Calculated properties

| crystal | symmetry | theory | remark | formation energy from the elements [eV atom⁻¹] |
|---|---|---|---|---|
| CrPt2 | Immm | LDA | not the ground state; doubtful: it includes the strain energy of another functional's geometry | -0.19 |
| Nb2BiS6 | C2/m | r2SCAN | - | -0.80 |
| TiCo4Cu | F-43m | PBEsol | - | -0.11 |
| MgHg2Te3 | P-3m1 | mBEEF | - | -0.26 |
| CuTiO3 (copper(II) titanate) | Pnma | PBEsol | - | -1.98 |
| ordered Ti0.8Zr0.2Fe | P4/mmm | MACE-MPA-0 (machine-learned potential) | - | -0.34 |
| FeNiTi2O6 | R3 | SCAN | doubtful: it includes the strain energy of another functional's geometry | -2.61 |
| Ni3Cu | Pmmn | LDA | doubtful: it includes the strain energy of another functional's geometry | 0.08 |